Calculated properties

1. TlHf3S6 (P-3m1, No. 164): r2SCAN+rVV10 net magnetic moment μ 0.0 μB/atom
2. TiNBr (titanium nitride bromide) (P4/nmm, No. 129): r2SCAN meta-GGA net magnetic moment μ 0.0 μB/atom
3. Ca9Pd (Pnma, No. 62): r2SCAN meta-GGA (remark: the magnetic order is undecided) net magnetic moment μ 0.0 μB/atom
4. Ti4Be2C5 (R-3m): r2SCAN meta-GGA net magnetic moment μ 0.0 μB/atom
5. Sr2YbMgSi2O8 (P21/c, No. 14): r2SCAN meta-GGA net magnetic moment μ 0.0 μB/atom
6. ε-Cu3Sn (Pmmn, No. 59): r2SCAN+rVV10 net magnetic moment μ 0.0 μB/atom
7. TiAg2C (I4/mmm, No. 139): r2SCAN meta-GGA net magnetic moment μ 0.0 μB/atom
8. Ti2GeN (P63/mmc, No. 194): r2SCAN meta-GGA net magnetic moment μ 0.0 μB/atom
9. TiGeSi (Fdd2): r2SCAN meta-GGA net magnetic moment μ 0.0 μB/atom
10. CoBeB (Cmcm, No. 63): DFT (PBEsol) net magnetic moment μ 0.0 μB/atom
11. KFePtO4 (Pnma, No. 62): r2SCAN+U net magnetic moment μ 0.0 μB/atom
12. PdPtCu6 (Fm-3m, No. 225): r2SCAN meta-GGA net magnetic moment μ 0.0 μB/atom
13. Ag2Mg4ScAlS8 (Cmmm, No. 65): r2SCAN meta-GGA net magnetic moment μ 0.0 μB/atom
14. tetragonal SFMO (I4/m, No. 87): r2SCAN meta-GGA net magnetic moment μ 0.4 μB/atom; vs measured: saturation moment per atom 0.36 μB (double perovskite)
15. ReMn2CuSi5 (Imm2): r2SCAN meta-GGA net magnetic moment μ 0.0 μB/atom
16. Be2(NH3)B2N2F4 (P3, No. 143): r2SCAN+rVV10 net magnetic moment μ 0.0 μB/atom
17. KNa3Ca2Si2S8 (P2, No. 3): HSE06 hybrid DFT net magnetic moment μ 0.0 μB/atom
18. Cu2AuVSe4 (P-3m1): r2SCAN meta-GGA (remark: the magnetic order is undecided) net magnetic moment μ 0.2 μB/atom
19. CuBe3AlO5 (P3m1, No. 156): r2SCAN meta-GGA net magnetic moment μ 0.0 μB/atom
20. SnV3O8 (P1, No. 1): r2SCAN+U net magnetic moment μ 0.2 μB/atom
21. Bi2Mo3Te3 (C2/m): r2SCAN+rVV10 net magnetic moment μ 0.0 μB/atom
22. K5Cu7O6 (Immm, No. 71): HSE06 hybrid DFT net magnetic moment μ 0.0 μB/atom
23. Cs2WO3S (P-3, No. 147): r2SCAN meta-GGA net magnetic moment μ 0.0 μB/atom
24. CsNaY2In(O2)F9 (Amm2, No. 38): r2SCAN+rVV10 net magnetic moment μ 0.0 μB/atom